* rhombohedral FeNiF6 (space group R-3): r²SCAN (remark: doubtful: the run may have ended in a false, metastable or unconverged electronic or spin state) heat of formation -2.25 eV atom⁻¹
* cubic SrAu2 (space group Fd-3m): LDA heat of formation -0.63 eV atom⁻¹